DFT results

## Ca2Br3Cl in Pm, +2.4% uniaxial strain along [001], other dimensions held
r²SCAN results
orientationally averaged effective hole mass (harmonic average): 1.695 m_0
energy difference ΔE with respect to the unstrained lattice: 1.705 meV atom⁻¹
σ (uniaxial, tension positive): 0.846 GPa

## InAg4 in Ccce
GGA-PBEsol results
enthalpy of formation: 0.1 eV/atom

## orthorhombic NaOH, uniaxial ε_[010] = -4.5%, ε_⊥ = 0
GGA-PBE results
mean nearest-neighbour (NN) spacing: 1.417 angstrom
smallest first-neighbour distance of sodium: 2.306 angstrom
longest Na–neighbour distance in the first coordination sphere: 2.446 angstrom

## Nb2CuAl in Pmmm, -0.5% biaxial strain in the (001) plane
GGA-PBEsol results
volume: 15 Å³/atom

## ordered Cd0.8Zn0.2Te in Imm2, under biaxial strain of -1.5% in the (001) plane
GGA-PBE results
electron band mass: 0.06 m_0

## GaAl3O6 in Cm, +0.8% uniaxial strain along [001]
GGA-PBE results
orientationally averaged effective hole mass (harmonic average): 3.374 m_0

## Sc3PO7 in R3m
GGA-PBEsol results
density: 3.216 g/cc
mean nearest-neighbour (NN) spacing: 1.790 angstrom
a-axis length: 8.305 angstrom
unit-cell parameter c: 7.205 angstrom
average distance from the Sc site to its 5 nearest neighbors: 2.062 angstrom

## PbBaPBr in Pmm2
PBEsol+D3(BJ) results
remark: doubtful: the gap is so narrow that the bands may be crossed or inverted
calculated lowest direct bandgap: 0.920 eV